DFT results

## Na2Cd3SnAs4 (Cm)
r²SCAN+rVV10 results
plasmonic quality −ε1/ε2 at 633 nm: 0.00
reflectance at 633 nm: 34 %
transmittance of daylight through a film 10 nm thick: 45 %
contrast of the reflectance between polarisations at 633 nm: 2 points
mean ε2 of the transitions between bands from 800 to 2500 nm: 2.7
mean absorption of a small sphere in water from 700 to 1350 nm: 1.8 μm² per μm³